First-principles data

compound, space group, case, theory, volume [Å³/atom]
ScPb2NbO6, "Pmm2, orthorhombic", -2% isotropic strain within the (010) plane, MACE-MPA-0 (machine-learned potential), 14.1